r2SCAN gives Y₅BeS₄ in #87 a formation energy of -1.85 eV per atom.